the reaction Ru(cymene)(tmm)* + O* → Ru(cyclo[C(C(CH3)2)CHCHC(CH3)CHCH])(tmm)* + OH* on Ru(0001) (cymene: p-cymene, tmm: trimethylenemethane) was studied in r2SCAN+rVV10//rev-vdW-DF2 (remark: this method puts whole depositions too far uphill), where its reaction energy at infinite separation of the adsorbed species equals -2.58 eV.
Within r2SCAN+rVV10//rev-vdW-DF2, *Mo(CH₂CHCHCH) → *Mo + *CH₂CHCHCH on Mo(110) (remark: this method puts whole depositions too far uphill) is found to have a reaction energy at infinite separation of the adsorbed species of -0.07 eV.
The reaction Si-H* + SiMe3(NMe2) → Si-NMe2* + SiHMe3 (SiMe3(NMe2) = (dimethylamino)trimethylsilane) on SiO₂(101) (α-cristobalite, 4.9 Si-H/nm²) (1.63 nm² supercell) was studied in optB88-vdW//r2SCAN+rVV10 (remark: not checked against measurements), where its final-state energy with products adsorbed, relative to reactants at infinite separation equals -0.77 eV, its overall energy change of reaction from isolated reactants to isolated products equals -0.31 eV and its product desorption energy equals 0.45 eV.
the dissociation of adsorbed CH₂CH₂OH into adsorbed CH₂CHOH and H on Rh(111) was studied in optB88-vdW//rev-vdW-DF2 (remark: not checked against measurements), where its reaction energy at infinite separation of the adsorbed species equals -0.19 eV.